| Formula | Space group | System | Functional | Remark | Smallest-magnitude principal value of the ²⁷Al hyperfine tensor [MHz] | Principal ²⁷Al hyperfine coupling of second-largest magnitude [MHz] | Aluminum-27 A-tensor principal value with the largest magnitude [MHz] |
|---|---|---|---|---|---|---|---|
| wurtzite AlN | P63mc | vacancy of N next to interstitial H, charge +1, spin 1/2, about C1 symmetry, nucleus: Al with 4 N at 1.88 to 1.90 Å, 3.02 Å from the atom with the most spin | HSE06 | this charge is never the stable one; the isotropic part lacks core polarization | 14.3 | 14.4 | 17.6 |
| corundum (Al₂O₃) | - | antimony-for-aluminum substitution, charge -1, spin 1/2, about C3 symmetry, nucleus: Al with 6 O at 1.88 to 2.00 Å, 3.17 Å from the atom with the most spin | HSE06 | the isotropic part lacks core polarization | -0.58 | -6.04 | -6.04 |